TiZrHf2O8 (#12), neutral Hf vacancy, 36-atom cell
functional: PBEsol
average nearest-neighbor outward relaxation at the defect site: 0.185 Å
maximum host-atom displacement: 0.617 Å